First-principles data

Calculations on MgBe2O3 (space group Imm2) with r2SCAN meta-GGA yield a calculated lowest direct bandgap of 5.85 eV.
Calculations on CrS3Si (space group No. 148) with r²SCAN+rVV10 yield a net spin moment of 0.00 Bohr magnetons per atom.
With HSE06+D3, we obtain for LiGeN (space group R3m) an ω_max(Γ) in HSE06 without LO-TO splitting of 622 1/cm, a relative contribution of the most intense peak to the total infrared intensity at the HSE06 level of 67 %, an integrated molar absorption coefficient of the strongest IR line at the HSE06 level of 1865 km/mol per formula unit, a total IR intensity per unit volume (HSE06) of 80.15 km/mol per Å³ and a HSE06 frequency of the most intense IR mode of 492 1/cm.
With r2SCAN meta-GGA, we obtain for Mg4S6Th (space group No. 63) (temperature: 300) a lattice contribution to the c-axis thermal conductivity at 300 K from Boltzmann transport theory at the r2SCAN level of 1.87 W/mK.
With Boltzmann equation in r²SCAN, we obtain for GeO6TeZn (space group No. 149) a relative coherence contribution to the lattice thermal conductivity at 300 K (BTE, r2SCAN) of 3.23 %, a max/min LTC anisotropy at 300 K (DFT-r2SCAN + BTE) of 1.64, a minimum over directions of the r2SCAN lattice thermal conductivity (LTC) at 300 K of 5.40 W/mK, an average frequency-normalised phonon linewidth at 300 K (Boltzmann transport, r2SCAN) of 1.55 % and a BTE-calculated mean phonon thermal conductivity κ_ph at 300 K using the r²SCAN functional of 7.67 W/mK.
Calculations on CCa6OSb2 (space group No. 225) with r2SCAN meta-GGA yield a density of 3.65 g/cm3, a formation energy with respect to competing phases of 36 meV atom⁻¹ and an E_coh of 4.12 eV atom⁻¹.
Calculations on B2Re2Ta3 (150) (space group No. 65) with r2SCAN meta-GGA yield a surface energy γ of 3.60 J/m².
With r2SCAN meta-GGA, we obtain for HfInZn2 (space group No. 123) a calculated bandgap of 0.00 eV.
Calculations on SiO2 (silicon dioxide) (space group No. 43) with r2SCAN meta-GGA yield a density of 2.54 g/cm3 and a formation energy with respect to competing phases of 11 meV atom⁻¹. Measurements on SiO2 (amorphous, fused quartz fiber) find a density of 2.2 g/cm³.
Calculations on Ba2NdFeO6 (space group Fm-3m) with r²SCAN+U (remark: 4f moments left out) yield a largest atomic magnetic moment of 2.77 Bohr magnetons, a J_s of 0.00 T and an energetic preference for ferromagnetism over the lowest-lying alternative ordering of -8 meV per magnetic atom.
Calculations on Al2Sb4SnZn (space group No. 111) with r2SCAN meta-GGA yield a mean atomic volume of 30.5 Å³ per atom.
Calculations on CSiTa3 (space group No. 63) with r²SCAN, for the best-conducting or the mean polarisation (remark: above a zero of ε1 at 1.30 eV that is too damped to count) yield an energy ħω_pl of the lowest plasma resonance (highest-conductivity or mean polarisation) of 21.51 eV.
With DFT (PBEsol), we obtain for Bi2O3 (bismuth(III) oxide) (space group No. 114) a formation energy of -1.23 eV atom⁻¹. When Bi2O3 (P21/c) is measured, the formation enthalpy is -577 kJ/mol (298 K).
With r2SCAN meta-GGA, we obtain for AlBe4Pt (11-20) (space group No. 187) a surface energy γ of 1.71 J/m².
With r²SCAN+rVV10, we obtain for Hg2MoO4 (space group P2/c) a net spin moment of 0.00 Bohr magnetons per atom.
Calculations on ZnMnGa4S8 (space group P-4) with HSE06 hybrid DFT yield a calculated lowest direct bandgap of 3.43 eV and a calculated E_gap with SO coupling of 3.42 eV.